According to HSE06, a (010) slab of orthorhombic Ga4 Sr3 (space group Immm) (9.4 Å thick film) has an electron work function of 2.79 eV.
According to MACE-MPA-0 (machine-learned potential), substitutional Ta on the vanadium site (Ta(V)) (site 2 of 3) in monoclinic Ga1 Mn6 V5 (space group C2/m) (substituted fraction x = 1/10) has a substitution energy of 0.50 eV.
At the r2SCAN+SOC level, tetragonal Ga4 Pd3 Pt1 Sr2 (space group P-4m2) shows an electronic DOS in a window of about ±0.4 eV centered on the Fermi energy of 0.482 states/eV per atom.
At the PBEsol level, tetragonal Al1 Pb2 Ti5 (space group I4/mcm) (remark: without LO-TO splitting) shows a highest phonon wavenumber at q = 0 (without LO–TO splitting) of 451 cm^-1.
At the PBEsol level, tetragonal At6 Rb2 Te1 (space group I4/m) (remark: without LO-TO splitting) shows a highest phonon wavenumber at q = 0 (without LO–TO splitting) of 142 cm^-1.
At the HSE06 level, tetragonal Al4 Au1 Sc5 (space group P4/mmm) shows a theoretical E_gap of 0.00 eV.
According to HSE06, the (110) surface of MgLa2Al (space group Fm-3m) (5.4 Å film) has an electron work function of 3.01 eV.
According to LDA, a (100) slab of orthorhombic Al2 Ru1 (space group Fddd) (10.6 Å thick film) (remark: doubtful: it includes the strain energy of another functional's geometry) has an E_surf of 2.64 J/m^2.